1. Re (space group P6_3/mmc, #194), Cr solute atom at an Re lattice site near the I2 SF on (0001): DFT (r2SCAN) (remark: this method missed its lab check) change in the fault energy per 1% of sites (estimated for a dilute random solution) -9.4 mJ/m²